First-principles data

wz-AlN containing compensating V_cation (2.08% of cation sites) and V_N (2.08% of N sites) (no applied stress, Al47N47 supercell, polarization reversed uniformly by way of the layered hexagonal phase) was studied in DFT (LDA) (remark: not checked against measurements), where its polarization switching barrier equals 144.1 meV per formula unit and its energy of the switched state referenced to the as-built state, dopants staying on the same sites equals -0.1 meV per formula unit.
polar orthorhombic (Pca21) Hf0.5Zr0.5O2 with Ga on 6.25% of the cation sites and compensating vacancies on 1.56% of the O sites ((111) film at -1% biaxial strain, one quasi-random Hf15Zr15Ga2O63 cell, uniform polarization reversal with oxygen crossing the cation planes, through Pbcm) was studied in DFT (r2SCAN) (remark: not checked against measurements), where its polarization switching barrier equals 146.6 meV per formula unit, its energy of the switched state referenced to the as-built state, dopants staying on the same sites equals 6.3 meV per formula unit and its half of the polarisation reversal 2P_s along the c-axis equals 72.4 μC/cm2.
Within DFT (LDA), Sc-substituted wurtzite AlN (8.33% cation-site substitution) (ε = -2% (biaxial), (0001) film, Al44Sc4N48 SQS supercell, collective wurtzite-to-wurtzite inversion via the layered-hexagonal geometry) (remark: not checked against measurements) is found to have a polarization switching barrier of 516.7 meV per formula unit and an energy of the switched state referenced to the as-built state, dopants staying on the same sites of 0.0 meV per formula unit.
Within DFT (r2SCAN), polar orthorhombic Hf0.5Zr0.5O2 (space group 29) with a cation-site Ti fraction of 6.25% ((001) thin film, in-plane biaxial strain +1%, one Hf15Zr15Ti2O64 quasirandom supercell, homogeneous ferroelectric switching along the Pbcm path in which O²⁻ penetrates the cation planes) (remark: not checked against measurements) is found to have a polarization switching barrier of 163.0 meV per formula unit, an energy of the switched state referenced to the as-built state, dopants staying on the same sites of 0.8 meV per formula unit and a half of the polarisation reversal 2P_s along the c-axis of 74.1 μC/cm2.
Within DFT (r2SCAN), Mg-substituted wurtzite ZnO (50% cation-site substitution) ((0001) thin film, +3% epitaxial strain, one Zn24Mg24O48 SQS supercell, lowest unconstrained path found for ferroelectric switching of 48 f.u.) (remark: not checked against measurements; its saddle is one of uniform reversal) is found to have a polarization switching barrier of 32.5 meV per formula unit.
Within DFT (LDA), wurtzite AlN with a B cation site fraction of 8.33% and every dopant column along c fully occupied (no applied stress, Al44B4N48 supercell, polarization reversed uniformly by way of the layered hexagonal phase) (remark: not checked against measurements) is found to have a polarization switching barrier of 286.2 meV per formula unit and an energy of the switched state referenced to the as-built state, dopants staying on the same sites of 0.0 meV per formula unit.
Within DFT (r2SCAN), wurtzite Al0.67Sc0.33N with Ga on 8.33% of the cation sites ((0001) film at +1% biaxial strain, one quasi-random Al28Sc16Ga4N48 cell, lowest unconstrained path found for polarization reversal in 48 formula units) (remark: not checked against measurements) is found to have a polarization switching barrier of 58.3 meV per formula unit.
Within r2SCAN+rVV10, Sr-doped ferroelectric ZrO2 (Pca21, 6.25% cation substitution, 3.12% of O sites vacant for charge compensation) with dopants filling adjacent (001) cation planes one after another (no applied stress, Zr30Sr2O62 supercell, polarity inversion in 32 f.u. via the lowest-energy unconstrained route found) (remark: not checked against measurements) is found to have a polarization switching barrier of 53.0 meV per formula unit.
polar orthorhombic (Pca21) HfO2 with Ce on 6.25% of the cation sites ((001) film at -1% biaxial strain, one quasi-random Hf30Ce2O64 cell, uniform polarization reversal through the tetragonal structure) was studied in HSE06 on r2SCAN+rVV10 geometries (remark: not checked against measurements), where its polarization switching barrier equals 67.9 meV per formula unit.
Within DFT-PBEsol, wurtzite GaN with Mg on 12.5% of the cation sites and Ti on 12.5% of the cation sites (stress-free, one quasi-random Ga36Mg6Ti6N48 cell, lowest unconstrained path found for polarization reversal in 48 formula units) (remark: not checked against measurements) is found to have a polarization switching barrier of 80.2 meV per formula unit.
polar orthorhombic ZrO2 (space group 29) with a cation-site Ge fraction of 9.38% (0 GPa, one Zr29Ge3O64 quasirandom supercell, lowest of the unconstrained ferroelectric switching paths found, 32 formula units) was studied in DFT (LDA) (remark: not checked against measurements; the polar phase is strongly distorted; the path passes a structure below both polar states), where its polarization switching barrier equals 1.6 meV per formula unit.
Within r2SCAN+rVV10, Hf0.5Zr0.5O2:Sc (Pca2₁, 6.25% cation-site substitution, 1.56% of O sites vacant for charge balance) ((111) thin film, in-plane biaxial strain -3%, one Hf15Zr15Sc2O63 quasirandom supercell, homogeneous ferroelectric switching along the polar/spacer layer-exchange path) (remark: not checked against measurements) is found to have a polarization switching barrier of 42.7 meV per formula unit, an energy of the switched state referenced to the as-built state, dopants staying on the same sites of 19.7 meV per formula unit, a half of the polarisation reversal 2P_s along the c-axis of 56.0 μC/cm2 and an out-of-plane P_s of 33.7 μC/cm2.
Within DFT (r2SCAN), polar orthorhombic ZrO2 doped with 6.25% Y (cation-site basis) with both compensating (1.56%) and uncompensated (1.56%) vacancies on the O sites (fully relaxed at zero stress, one Zr30Y2O62 special quasirandom structure, uniform switching path that exchanges the polar and spacer layers) (remark: not checked against measurements) is found to have a polarization switching barrier of 30.5 meV per formula unit, an energy of the switched state referenced to the as-built state, dopants staying on the same sites of 7.2 meV per formula unit and a half of the polarisation reversal 2P_s along the c-axis of 49.8 μC/cm2.
Within HSE06 on r2SCAN+rVV10 geometries, polar orthorhombic ZrO2 (space group 29) with a cation-site Ce fraction of 6.25% ((001) thin film, -3% epitaxial strain, one Zr30Ce2O64 SQS supercell, lowest unconstrained path found for ferroelectric switching of 32 f.u.) (remark: not checked against measurements; the path passes a structure below both polar states) is found to have a polarization switching barrier of 37.4 meV per formula unit.
polar orthorhombic (Pca21) Hf0.5Zr0.5O2 with Y on 12.5% of the cation sites and Nb on 12.5% of the cation sites (stress-free, one quasi-random Hf12Zr12Y4Nb4O64 cell, uniform polarization reversal through the tetragonal structure) was studied in DFT-PBEsol (remark: not checked against measurements), where its polarization switching barrier equals 34.4 meV per formula unit, its energy of the switched state referenced to the as-built state, dopants staying on the same sites equals -3.5 meV per formula unit and its half of the polarisation reversal 2P_s along the c-axis equals 53.5 μC/cm2.
polar orthorhombic (Pca21) ZrO2 with Gd on 6.25% of the cation sites and Nb on 6.25% of the cation sites (stress-free, one quasi-random Zr28Gd2Nb2O64 cell, uniform polarization reversal through the tetragonal structure) was studied in DFT (r2SCAN) (remark: not checked against measurements), where its polarization switching barrier equals 27.1 meV per formula unit, its energy of the switched state referenced to the as-built state, dopants staying on the same sites equals -3.8 meV per formula unit and its half of the polarisation reversal 2P_s along the c-axis equals 50.5 μC/cm2.